{"compound": "SrNi2Ge2", "space_group": "I4/mmm", "method": "DFT (r2SCAN)", "rms displacement along one axis at 0 K (Sr) [Å]": 0.042, "rms displacement along one axis at 0 K (Ni) [Å]": 0.051, "rms displacement along one axis at 0 K (Ge) [Å]": 0.047}
{"compound": "NdTaO4", "space_group": "C2/c", "method": "DFT (r2SCAN)", "rms displacement along one axis at 0 K (Nd) [Å]": 0.031, "rms displacement along one axis at 0 K (Ta) [Å]": 0.028, "rms displacement along one axis at 0 K (O) [Å]": 0.055}